Computed values

- PtNiGeSi (010) surface in #11, 3.6 Å thick layer: DFT (PBE) surface energy 1.0 J/m²
- Nb (001) surface in #229, 21.5 Å thick layer: r2SCAN meta-GGA (remark: doubtful: it includes the strain energy of another functional's geometry) surface energy 2.4 J/m² [experiment: Nb (Im-3m): mean surface energy 2.1 J/m² (high temperature, printed temperature unit doubtful)]
- WMo5 in P2/m, (100) surface, 8.1 Å film: DFT-LDA (remark: doubtful: it includes the strain energy of another functional's geometry) surface energy 3.7 J/m²
- Nb2O5 in Pmmn, (010) surface, 19.3 Å film: DFT (PBE) (remark: doubtful: it includes the strain energy of another functional's geometry) surface energy 0.5 J/m²
- zincblende GaSb (110) surface in #216, 17.6 Å thick layer: DFT-LDA (remark: doubtful: it includes the strain energy of another functional's geometry) surface energy 0.7 J/m²
- B31 RhGe (001) surface, 16.1 Å thick layer: CHGNet 0.3.0 (machine-learned potential) surface energy 0.8 J/m²
- WGe2 (100) surface in #139, 10.0 Å thick layer: PET-OMAD-S (machine-learned potential) surface energy 2.1 J/m²
- Au in Fm-3m, (001) surface, 22.4 Å film: DFT (PBEsol) surface energy 1.2 J/m² [experiment: Au (fcc, Fm-3m): mean surface energy 1.4 J/m²]